First-principles data

| formula | space group | system | method | result |
|---|---|---|---|---|
| TaSTe | F-43m, no. 216 | - | r2SCAN | lowest optical phonon at the zone centre (negative if imaginary) 70.09 cm⁻¹ |
| TaMoO4 | - | sheet, -1.5% biaxial strain in its plane | PBEsol | work function 7.38 eV |